Computed values

LaF3(0001), ligand transfer F* + Zn(C2H5)2 → C2H5* + ZnF(C2H5), which hands C2H5 to a top La atom (originally bonded to 9 F), 1.33 nm² cell by r2SCAN+rVV10 → transition-state Bader charge of the reacting La atom 2.28 e, transition-state Bader charge of the reacting F atom -0.78 e, transition-state Bader charge of the reacting Zn atom 0.99 e, transition-state Bader charge of the reacting C atom -0.34 e